Computed values

At the r²SCAN level, amorphous As21Ge21S58 (remark: a learned potential made the glass) shows a static relative permittivity of 7.92.